According to HSE06, interstitial H in amorphous In-Ga oxide (In:Ga = 1:1) (180-atom sample no. 1, Fermi level at the conduction band minimum, against ½H2) (remark: a learned potential made the glass; the activation energy is too high, to judge by measurements) has a sum of the lowest formation energy and the long-range migration barrier, charge +1 of 0.23 eV.
According to r²SCAN, interstitial H in amorphous In-Ga-Zn-O with an In:Ga:Zn atomic ratio of 3:1:2 (model 1 (168 atoms/cell), Fermi level at EC, reservoir ½H2) (remark: a learned potential made the glass; the activation energy is too high, to judge by measurements) has a sum of the lowest formation energy and the long-range migration barrier, charge +1 of -0.43 eV.
According to HSE06, H interstitial in amorphous Ga-Zn-O (Ga:Zn = 2:1) (sample-averaged, EF = CBM, ½H2 reference) (remark: a learned potential made the glass; the activation energy is too high, to judge by measurements) has a sum of the lowest formation energy and the long-range migration barrier, charge +1 of 0.99 eV.
At the r²SCAN level, interstitial H in amorphous In-Ga-Sn-O with an In:Ga:Sn atomic ratio of 4:1:1 (model 1 (155 atoms/cell), Fermi level at EC, reservoir ½H2) (remark: a learned potential made the glass; the activation energy is too high, to judge by measurements) shows a sum of the lowest formation energy and the long-range migration barrier, charge +1 of -0.19 eV.